{"formula": "amorphous SiO2 with a free OH density of 1.4 nm⁻²", "case": "etch step (*O)3Si(OH) + HF(g) → (*O)3SiF + H2O(g) (HF replacing OH), surface Si with pre-reaction bonds to O of 1.62, 1.63, 1.65 and 1.66 Å, of which the 1.62 Å one breaks, lateral cell area 1.45 nm²", "xc": "r2SCAN+rVV10", "remark": "one patch of a glass that a learned potential made; one site of one small amorphous model; the surface is metastable, as it has a lower form", "Si-F distance at the transition state (a bond that the reaction forms) [Å]": 1.92, "O-H distance at the transition state (a bond that the reaction forms) [Å]": 1.17, "scissile F–H bond length in the transition structure [Å]": 1.20, "scissile Si–O bond length in the transition structure [Å]": 1.78, "transition-state imaginary frequency ν‡ (lower limit) [cm⁻¹]": 681}
{"formula": "fluorine-terminated silicon (110) with one Si-F bond per top-layer atom", "case": "etch step (*Si)(*SiF)SiF2 + HF(g) → (*Si)SiF3 + *SiHF (HF breaking the Si-Si chain bond; once the site has reacted with 1 F2), in-plane cell area of 1.25 nm²", "xc": "r2SCAN+rVV10", "Si-F distance at the transition state (a bond that the reaction forms) [Å]": 1.84, "Si-H distance at the transition state (a bond that the reaction forms) [Å]": 1.84, "scissile F–H bond length in the transition structure [Å]": 1.16, "scissile Si–Si bond length in the transition-state geometry [Å]": 2.65, "transition-state imaginary frequency ν‡ (lower limit) [cm⁻¹]": 986}